First-principles data

Q: What does RPBE//r2SCAN+rVV10 give for the reaction Zr(OCH3)3* + F* → Zr vacancy + ZrF(OCH3)3(g) at a top Zr atom (originally bonded to 6 F) on β-ZrF4 (-111) surface (1.80 nm² cell) (remark: not checked against measurements; a state may be metastable)?
A: The desorption energy of the etch product is 0.26 eV.

Task: estimate the HSE06-D3(BJ)//r2SCAN+rVV10 result for the reaction Hf(py)* + 4 F* → Hf vacancy + HfF4(py)(g) (py = pyridine) at a top Hf atom (originally bonded to 6 F; already out on the surface, 6.3 Å from its lattice site) on surface-fluorinated monoclinic HfO2(-111) (F coverage: 18.3 atoms/nm²) (in a rebuilt form of the surface, 1.31 nm² cell) (remark: not checked against measurements; the surface has many rebuilt forms, and lower ones may exist; the surface is metastable, as it has a lower form).
Answer: desorption energy of the etch product 3.09 eV